Calculated properties

With DD-PBE0 on HSE06 geometries, we obtain for B on Ga's site next to Cd on Ga's site in wurtzite GaN [P63mc] (charge 0, spin 1/2, about C1 symmetry, nucleus: Ga with 4 N at 1.93 to 2.03 Å, 2.03 Å from the atom with the most spin) (remark: the isotropic part lacks core polarization) an isotropic ⁶⁹Ga hyperfine coupling a of -83.7 MHz and an axial ⁶⁹Ga hyperfine coupling b (A∥ = a + 2b) of 1.23 MHz.
With r²SCAN on HSE06 geometries, we obtain for the (Al(Ga)–Ti(Ga)) defect complex in monoclinic Ga2O3 (charge 0, spin 1/2, on the Ga site with 6 O at a mean 2.00 Å and the Ga site with 6 O at a mean 2.00 Å, about C1 symmetry, nucleus: Ga with 6 O at 1.93 to 2.08 Å, 3.08 Å from the atom with the most spin) (remark: rough, as it's sensitive to the k-mesh; the isotropic part lacks core polarization; in a test radical the isotropic part was over 25% off the all-electron value) an isotropic ⁶⁹Ga hyperfine coupling a of 213 MHz and an axial ⁶⁹Ga hyperfine coupling b (A∥ = a + 2b) of 1.26 MHz.